DFT results

crystal	symmetry	system	functional	remark	result
clean Cu(111) surface	-	reaction HfCp2Cl2 → Hf(C5H5)2Cl* + Cl* (HfCp2Cl2 = dichlorobis(cyclopentadienyl)hafnium) at a full inhibitor layer of aniline (bound by aniline → C6H6N* + ½ H2; 5.4 per nm²), less one molecule per cell,, 1.48 nm² cell	optB88-vdW//r2SCAN+rVV10	not checked against measurements; a product has no bond to the surface, and might desorb; a surface atom is drawn up, over an unknown barrier	reaction energy from the separated reactants to the adsorbed products 1.38 eV
zinc-blende Si0.5Ge0.5	-	gallium-vacancy pair (Ga_Si–V_Si), an ordered alloy, net spin 1 μB at charge 0 and 0 μB at charge -1	hybrid DFT (HSE06)	the same atoms are lower as another defect; the spin is unsure; may be a broken-symmetry spin state; such values missed their lab check	PL FWHM (0 K, electron capture, initial charge 0) 0.10 eV; full width at half maximum of the emission band at 0 K for hole capture at charge -1 0.03 eV
Mo	Im-3m	substrate-free layer, 0.63 nm thick, parallel to the (100) plane, 4 atomic layers, with 10.1 F atoms/nm² adsorbed in an ordered layer on the top face, 300 K, current along [011]	PBEsol on rescaled r2SCAN geometries	not checked against measurements; for the clean film: functionals differ widely on its moments	G_bal/G_bal,clean along the same crystal direction 0.637
hydroxylated m-ZrO2(-111) with 4.5 bridging OH/nm²	-	tetrakis(dimethylamido)zirconium adsorbed, 1.33 nm² cell	rev-vdW-DF2//r2SCAN+rVV10	not checked against measurements; includes a rearrangement of the surface	molecular E_ads, negative for exothermic adsorption -2.44 eV